AgFePt₂O₆ (Cmmm) by r2SCAN+U -> formation energy -0.79 eV atom⁻¹
2H-barium nickelate by r2SCAN+rVV10 -> formation energy -2.02 eV atom⁻¹
Y₃Mg₂TiS₈ (R3̄m) by r²SCAN -> formation energy -2.02 eV atom⁻¹
PrPtIn (Pnma) by GGA-PBE -> formation energy -0.91 eV atom⁻¹